DFT results

When a C atom occupying a B lattice site adjacent to an O atom occupying a N lattice site in zinc blende boron nitride (charge -1, spin 1/2, about Cs symmetry, nucleus: N with 4 B at 1.54 to 1.59 Å, 2.42 Å from the atom with the most spin) is calculated with r²SCAN on HSE06 geometries (remark: in a test radical the isotropic part was over 25% off the all-electron value), the isotropic hyperfine parameter A_iso of ¹⁴N is 6.22 MHz and the ¹⁴N dipolar HFCC A_dip (A∥ = A_iso + 2A_dip) is 0.89 MHz. We ran DFT-r2SCAN on Pt diffusion along the symmetrical [1-10] tilt boundary (Σ = 3, (111) boundary plane) in face-centred cubic Cu (remark: this method missed its lab check) and found that its relative energy of substitutional Pt, referenced to the most stable Pt state there is 0.00 eV and its energy of substitutional Pt paired with an Cu-site vacancy, relative to the lowest-energy Pt state there is 1.12 eV.